Q: What does hybrid DFT (HSE06) give for an O vacancy near the interface of amorphous La2O3 on amorphous HfO2 (1.2 Å into the amorphous La2O3 from interface 1, at a site bonded to 1 Hf + 3 La) (remark: one site in one model)?
A: The net spin moment (charge state -1) is 1 μB, the shortest distance across the vacancy, La-La (charge state -1) is 3.41 Å and the largest Hirshfeld spin of one atom, on Hf (charge state -1) is 0.18 μB.

Task: estimate the DFT (r2SCAN) result for the nitrogen-oxygen pair (N_P–O_P) in indium phosphide InP (charge +1, atom: N with 4 In at 2.19 to 2.28 Å, part of the defect).
Answer: Bader charge of N (ground state) -1.25 e